{"formula": "In5AlP2As4", "sg": "P3m1, no. 156", "case": "Sb(P) defect (next to 3 Al and 1 In), site fraction 1/8", "xc": "HSE06", "remark": "doubtful: it includes the strain energy of another functional's geometry", "substitution energy [eV]": 0.27}
{"formula": "chalcopyrite zinc tin arsenide", "sg": "I-42d, no. 122", "case": "Zr(Sn) defect, site fraction 1/8", "xc": "PBEsol", "substitution energy [eV]": -0.26}
{"formula": "Sc6Sn2O", "case": "(0001) slab, around 10 Å in thickness, indices relative to the ordered structure's axes, outermost Sc exchanged for Y", "xc": "HSE06", "work function [eV]": 3.38}
{"formula": "YZnAsO", "sg": "R-3m", "case": "(11-20) surface, 9.8 Å film", "xc": "SOGGA", "ionization potential [eV]": 4.01}
{"formula": "W3Fe4Ga", "sg": "Pmmm, no. 47", "xc": "PET-OMat-S (machine-learned potential)", "elastic Debye temperature [K]": 316.7}
{"formula": "FeCoNi2B2", "sg": "Cm, no. 8", "case": "Ir(Co) defect, site fraction 1/6", "xc": "r²SCAN", "density of states within about 0.4 eV of the Fermi level [states/eV per atom]": 0.641, "spin polarisation near the Fermi level [%]": -55.26, "largest spin moment on one atom [μB]": 2.774}
{"formula": "Mn2ZnGa(110) surface", "sg": "Fm-3m, no. 225", "case": "film thickness 4.1 Å", "xc": "PBEsol+DMFT", "largest lasting moment of a d shell in the paramagnet [μB]": 3.737, "largest instantaneous moment of a d shell [μB]": 3.822}
{"formula": "Ba4La4Sb3As", "sg": "Amm2, no. 38", "xc": "HSEsol", "density of states within about 0.4 eV of the Fermi level [states/eV per atom]": 0.793, "energy of mixing from BaLaSb and BaLaAs in the I4/mmm structure [meV/atom]": 5.610}
{"formula": "Sc4IrCu2Zn", "sg": "R-3m, no. 166", "case": "neutral Va(Zn) defect, 32 atoms per supercell", "xc": "r2SCAN+SOC", "density of states within about 0.4 eV of the Fermi level [states/eV per atom]": 0.648}
{"formula": "Y8Al(101) surface", "sg": "I4/mmm, no. 139", "case": "film thickness 8.7 Å", "xc": "HSE06", "work function [eV]": 2.93}
{"formula": "V4ZnGeC2(11-20) surface", "sg": "P-6m2, no. 187", "case": "film thickness 4.4 Å", "xc": "LDA", "remark": "doubtful: it includes the strain energy of another functional's geometry", "surface energy [J/m²]": 2.97}
{"formula": "MgVO3", "sg": "Cmcm", "case": "(110) surface, 9.3 Å film", "xc": "r²SCAN", "surface energy [J/m²]": 1.29}
{"formula": "Sc5Pt4Ga", "sg": "P4/mmm, no. 123", "case": "Al(Ga) defect, site fraction 1/4", "xc": "PBEsol", "density of states within about 0.4 eV of the Fermi level [states/eV per atom]": 0.603}
{"formula": "HgP2", "sg": "Cm, no. 8", "case": "Te(P) defect (site 2 of 2), site fraction 1/24", "xc": "HSE06+D3(BJ)", "substitution energy [eV]": 1.22}
{"formula": "PtPdAgB", "sg": "R3m, no. 160", "xc": "PBEsol", "energy of formation [eV per atom]": -0.14}
{"formula": "Y5RuAg4(101) surface", "sg": "P4/mmm, no. 123", "case": "film thickness 10.3 Å", "xc": "HSE06", "calculated band gap [eV]": 0.00}